We ran DFT-LDA on wurtzite AlN doped with Hf (18.8% of cation sites), charge-compensated by cation vacancies (6.25% of cation sites) (cell and ions relaxed to zero stress, single Al36Hf9N48 SQS cell) and found that its open-circuit longitudinal sound velocity along the c axis is 7.34 km/s.
When wurtzite AlN doped with Si (6.25% of cation sites), charge-compensated by cation vacancies (2.08% of cation sites) (cell and ions relaxed to zero stress, single Al44Si3N48 SQS cell) is calculated with r2SCAN+rVV10, the open-circuit longitudinal sound velocity along the c axis is 11.09 km/s.
When wurtzite BeO (stress-free) is calculated with DFT-LDA (remark: not checked against measurements), the open-circuit longitudinal sound velocity along the c axis is 12.78 km/s.
We ran DFT (PBEsol) on wurtzite AlN with Mg on 8.33% of the cation sites and Zr on 8.33% of the cation sites ((0001) film at +3% biaxial strain, one quasi-random Al40Mg4Zr4N48 cell) (remark: not checked against measurements) and found that its open-circuit longitudinal sound velocity along the c axis is 8.79 km/s.
When wurtzite GaN co-doped with Li (2.08% of cation sites) and Si (4.17% of cation sites) (cell and ions relaxed to zero stress, single Ga45Si2LiN48 SQS cell) is calculated with r2SCAN+rVV10 (remark: not checked against measurements), the open-circuit longitudinal sound velocity along the c axis is 8.21 km/s.
When Gd-substituted wurtzite GaN (33.3% cation-site substitution) ((0001) film, biaxial strain ε = +3%, one quasi-random cation arrangement in a Ga32Gd16N48 cell) is calculated with DFT-LDA (remark: not checked against measurements), the open-circuit longitudinal sound velocity along the c axis is 5.82 km/s.
We ran DFT (r2SCAN) on Y-substituted wurtzite AlN (16.7% cation-site substitution) ((0001) film, biaxial strain ε = +3%, one quasi-random cation arrangement in an Al40Y8N48 cell) (remark: not checked against measurements) and found that its open-circuit longitudinal sound velocity along the c axis is 8.96 km/s.
When wurtzite Al0.67Sc0.33N with substitutional Mg (2.08% of cations) and substitutional O (2.08% of anions) (cell and ions relaxed to zero stress, single Al31Sc16MgN47O SQS cell) is calculated with DFT-LDA, the open-circuit longitudinal sound velocity along the c axis is 8.47 km/s.
When B-substituted wurtzite Al0.75Sc0.25N (4.17% cation-site substitution) (cell and ions relaxed to zero stress, single Al34Sc12B2N48 SQS cell) is calculated with DFT (PBEsol), the open-circuit longitudinal sound velocity along the c axis is 9.00 km/s.
We ran DFT (PBEsol) on wurtzite GaN co-doped with Mg (4.17% of cation sites) and Zr (4.17% of cation sites) (cell and ions relaxed to zero stress, single Ga44Mg2Zr2N48 SQS cell) (remark: not checked against measurements) and found that its open-circuit longitudinal sound velocity along the c axis is 7.68 km/s.
We ran DFT (r2SCAN) on wurtzite ZnO with Li on 25% of the cation sites and B on 25% of the cation sites (stress-free, one quasi-random Zn24Li12B12O48 cell) (remark: not checked against measurements) and found that its open-circuit longitudinal sound velocity along the c axis is 5.44 km/s.
We ran DFT (r2SCAN) on wurtzite Al0.75Sc0.25N doped with Zr (12.5% of cation sites), charge-compensated by cation vacancies (4.17% of cation sites) (cell and ions relaxed to zero stress, single Al28Sc12Zr6N48 SQS cell) and found that its open-circuit longitudinal sound velocity along the c axis is 8.25 km/s.